{"compound": "O added to a regular As-As bond near the interface of Al₂O₃ on the As-terminated (001) face of GaAs", "system": "1.0 Å into the GaAs from interface 1, the upper As-terminated (001) face of GaAs against Al2O3", "method": "HISS", "remark": "one site in one model; one charge is only metastable; the passivant doesn't stay bonded at the defect; the defect moves or rebonds away from this site; includes a wider rearrangement of the stack; the same calculation in HSE06 missed its lab check", "transition level above valence band of GaAs (+2/0) [eV]": -0.07, "transition level above valence band of GaAs (+1/0) [eV]": -0.62}
{"compound": "near-interfacial As vacancy in the HfO₂/GaAs(001) heterostructure (Ga-terminated substrate)", "system": "7.6 Å into the GaAs from interface 1, the upper cation-terminated (001) face of GaAs against HfO2, at a site bonded to 4 Ga", "method": "HISS", "remark": "one site in one model; one charge is only metastable; the same calculation in HSE06 missed its lab check", "transition level above valence band of GaAs (+2/+1) [eV]": -0.16}